Computed values

the reaction Si(CH3)(OC(CH3)(CHC(CH3)(O)))* → SiOC(CH3)(CHC(CH3)(O))* + CH3* on Mo(110)
functional: r²SCAN+rVV10//rev-vdW-DF2
remark: not checked against measurements
energy of reaction with all species adsorbed separately: 0.21 eV

CH<sub>3</sub>C(O)NCH<sub>2</sub>* + O* → CH<sub>3</sub>C(O)NCH* + OH* step on the (0001) surface of Ru
functional: rev-vdW-DF2
remark: not checked against measurements
energy of reaction with all species adsorbed separately: 0.70 eV